Computed values

| Compound | Space group | System | Theory | Remark | Result |
|---|---|---|---|---|---|
| wurtzite AlN | P63mc | C on N's site next to Y on Al's site, charge +3 | DFT (r2SCAN) | such values missed their lab check; an unsure alignment | initial-state N 1s binding-energy shift from the perfect crystal (one atom 3.4 Å from the defect's centre, the lower in value of 2 sorts there) 1.20 eV; initial-state N 1s binding-energy shift from the perfect crystal (one atom 3.4 Å from the defect's centre, the higher in value of 2 sorts there) 1.80 eV; initial-state N 1s binding-energy shift from the perfect crystal (one atom 3.5 Å from the defect's centre) 1.13 eV; initial-state N 1s binding-energy shift from the perfect crystal (one atom 4.7 Å from the defect's centre) 2.16 eV |
| beta-Si3N4 | P63/m | Mg on Si's site next to Mg on Si's site, charge -2 | DFT (r2SCAN) | such values missed their lab check | initial-state N 1s binding-energy shift from the perfect crystal (one atom 3.2 Å from the defect's centre) -2.44 eV; initial-state Si 2p binding-energy shift from the perfect crystal (one atom 3.2 Å from the defect's centre) -0.90 eV; initial-state Si 2p binding-energy shift from the perfect crystal (mean over 2 atoms 3.3 Å from the defect's centre, the lower in value of 2 sorts there) -1.38 eV; initial-state Si 2p binding-energy shift from the perfect crystal (one atom 3.3 Å from the defect's centre, the higher in value of 2 sorts there) -0.93 eV; initial-state Si 2p binding-energy shift from the perfect crystal (one atom 3.7 Å from the defect's centre) -1.44 eV; initial-state Si 2p binding-energy shift from the perfect crystal (one atom 4.4 Å from the defect's centre) -1.27 eV |